Task: estimate the transition-state theory on ωB97M-V//r2SCAN+rVV10 with a CCSD(T) cluster correction result for the etch step (*O)SiF3 + HF(g) + NH3(g) → *OH + NH3(g) + SiF4(g) (HF breaking the last Si-O back bond, with NH3 as the proton's relay; once the site has reacted with 1 HF) on hydroxylated (0001) surface of α-quartz SiO2 with 9.7 geminal silanol groups nm⁻² (cell area 1.44 nm²) (remark: r2SCAN+rVV10 missed its lab check on barriers; a barrierless path may exist; a lower path may exist; the products lie above the transition state).
Answer: log10 of the rate constant of crossing the barrier in s⁻¹ (from an intermediate, 25 °C) -5.6, log10 of the rate constant of crossing the barrier in s⁻¹ (from an intermediate, 250 °C) 2.8 and log10 of the rate constant of crossing the barrier in s⁻¹ (from an intermediate, 600 °C) 7.4